Calculated properties

Ba2MoO6Sr (Fm-3m, no. 225)
functional: r²SCAN
calculated band gap: 2.52 eV

MgPd6Te (P4/mmm)
functional: r²SCAN
calculated band gap: 0.00 eV

AlBaGa3 (I4mm, no. 107)
functional: r²SCAN
calculated band gap: 0.00 eV

As2BiSn (R3m, no. 160)
functional: r2SCAN+rVV10
calculated band gap: 0.00 eV